At the PET-OMat-S (machine-learned potential) level, HfFeCo₄ (space group F4̄3m, no. 216) shows a B_0 of 166 GPa. At the DFT (PBEsol) level, Rb₃SbF₆ (space group R3, no. 146) ((0001) plane strained biaxially by -2%) shows an electron effective mass of 1.76 mₑ. At the MACE-MPA-0 (machine-learned potential) level, PbCd2S3 (space group P3m1) shows a mean atomic volume of 29.1 Å^3/atom. According to B1WC, CdInAsS (space group R3m, no. 160) has a computed bandgap of 0.90 eV. According to DFT-LDA, NiAs-type NbS (space group P63/mmc) (+3% uniaxial strain along [1-100]) has a DOS near E_F (about ±0.2 eV) of 0.669 states/eV per atom and a Fermi velocity averaged over the Fermi surface of 5.140 10⁵ m/s. At the r2SCAN+D3(BJ) level, C₆H₂Ga₂Cl₂O₄ (space group P1̄, no. 2) shows a ρ_calc of 2.819 g/cm3, a mean nearest-neighbour distance of 1.438 Å, a unit-cell parameter a of 4.734 Å, a unit cell dimension b of 6.140 Å, a unit-cell edge length c of 7.476 Å and a Ga-site bond length averaged over the 2 nearest neighbours of 1.926 Å. At the r2SCAN meta-GGA level, layered perovskite lanthanum dititanate (space group P2₁, no. 4) shows a formation enthalpy of -3.64 eV per atom. According to r2SCAN meta-GGA, Ru₂NiCuAl₂ (space group P4mm, no. 99) (+0.5% uniaxial deformation along [100]) has a unit-cell edge length c of 17.22 Å, a ρ_calc of 8.312 g/cm3, a mean nearest-neighbour distance of 2.527 Å, a shortest Ni nearest-neighbour distance of 2.466 Å, a distance from nickel to the furthest atom in its first coordination sphere of 2.973 Å and a mean strain normal to the load axis of -0.183 %. At the DFT (PBEsol) level, MnCo₇ (space group Fm3̄m, no. 225) ((110) plane strained biaxially by +1%) shows a mean atomic volume of 10.7 Å^3/atom. At the HSE06 hybrid DFT level, Co₂Pt₃Ni₂ (space group I4mm, no. 107) (+2.4% uniaxial deformation along [110]) shows a computed bandgap of 0.00 eV. According to DFT (PBEsol), Sr₃Fe₂O₄F₂ (space group I4/mmm, no. 139) (remark: without LO-TO splitting) has a top zone-centre optical mode of 595 cm⁻¹. According to DFT (PBEsol), NdMgPO (space group R3̄m, no. 166) ((112̄0) plane strained biaxially by +0.8%) has a unit-cell edge length c of 31.16 Å, a ρ_calc of 4.851 g/cm3, a mean nearest-neighbour distance of 2.389 Å, a shortest Mg nearest-neighbour distance of 2.477 Å, a distance from magnesium to the furthest atom in its first coordination sphere of 3.005 Å and a strain perpendicular to the (112̄0) plane of -0.648 %.